Mg2PbO4 (Fd-3m, #227) by GGA-PBE → electron effective mass 0.11 m_e
CsKSBr3I3 (R3m) by GGA-PBEsol (remark: doubtful) → electron effective mass 0.27 m_e
Hf3SnZr4S16 (C2/m) by PBE+D3(BJ) (remark: doubtful) → electron effective mass 0.51 m_e
ScTaO4 (Cmc21, #36) by GGA-PBE (remark: doubtful) → electron effective mass 2.16 m_e
orthorhombic GeS (Pnma), sheet, 1 layer by rev-vdW-DF2 (remark: doubtful) → electron effective mass 0.78 m_e
ε-InSe, 2D form, 3 layers by PBE+D3(BJ) → electron effective mass 0.14 m_e
SnGeSeTe (Pmc21, #26) by rev-vdW-DF2 (remark: doubtful) → electron effective mass 0.17 m_e
Li3AgMg2C4O12 (P1, #1) by r2SCAN+rVV10 → electron effective mass 1.32 m_e
SnPtS4 (C2/m, #12), 2D form, 2 layers by DFT-LDA → electron effective mass 0.56 m_e
LiGeSiN3 (Cm, #8) by GGA-PBE → electron effective mass 0.41 m_e
Sn2Ge2SSe3 (Pm), sheet, 1 layer by DFT-LDA → electron effective mass 0.20 m_e
WMoO6 (Pmc21, #26) by GGA-PBEsol → electron effective mass 0.78 m_e